First-principles data

RbPdCrF6 [F-43m] (element: Pd) was studied in r2SCAN+U+V, where its mean U by linear response in r2SCAN equals 5.00 eV and its mean V to the ligands by linear response in r2SCAN equals 1.43 eV.